DFT results

Calculations on ZnSnV2O8 (C2/m) with r²SCAN yield a density of 4.54 g/cm³, an energy above competing phases of 8 meV/atom and a cohesive energy of 5.28 eV/atom.
Calculations on sodium strontium bismuth oxide (NaSrBi2O6) (#26) with GGA-PBEsol yield a calculated band gap of 0.00 eV.